{"compound": "Pd5BiAs", "space_group": "P4/mmm", "method": "r2SCAN", "cell length a [Å]": 4.062, "cell length c [Å]": 7.232}
{"compound": "SnSb2Te4", "space_group": "R-3m", "system": "Ga substituting for Sb, 1 in 8", "method": "r2SCAN+rVV10", "cell length a [Å]": 4.299, "cell length c [Å]": 41.87, "mean distance between the dopant and its 6 nearest neighbours [Å]": 2.979, "volume change per atom [%]": -2.058}
{"compound": "Ca2CuO3", "space_group": "Immm", "system": "Mg substituting for Cu, 1 in 5", "method": "r2SCAN", "cell length a [Å]": 3.241, "b [Å]": 3.788, "cell length c [Å]": 12.20, "mean distance between the dopant and its 4 nearest neighbours [Å]": 1.951, "volume change per atom [%]": 0.701}
{"compound": "Al3In5Ba2", "space_group": "C222, no. 21", "method": "r2SCAN", "cell length a [Å]": 6.840, "b [Å]": 6.852, "cell length c [Å]": 11.76}
{"compound": "GdNiSb", "space_group": "F-43m", "system": "Hf substituting for Gd, 1 in 8", "method": "PBEsol", "cell length a [Å]": 6.273, "mean distance between the dopant and its 4 nearest neighbours [Å]": 2.574, "volume change per atom [%]": -1.715}
{"compound": "columbium", "system": "Sb_Nb defect, 1-in-54 replacement", "method": "r2SCAN", "cell length a [Å]": 3.305, "mean distance between the dopant and its 8 nearest neighbours [Å]": 2.921, "volume change per atom [%]": 0.179}
{"compound": "Zn6MgS7", "space_group": "R3m, no. 160", "system": "As_S defect (site 7 of 7), 1-in-21 replacement", "method": "r2SCAN", "cell length a [Å]": 3.824, "cell length c [Å]": 66.55, "mean distance between the dopant and its 4 nearest neighbours [Å]": 2.504, "volume change per atom [%]": 0.892}
{"compound": "Co6SiGe2", "space_group": "P-62m, no. 189", "system": "Zn_Ge defect, 1-in-6 replacement", "method": "r2SCAN", "cell length a [Å]": 6.630, "cell length c [Å]": 2.679, "mean distance between the dopant and its 11 nearest neighbours [Å]": 2.507, "volume change per atom [%]": -0.246}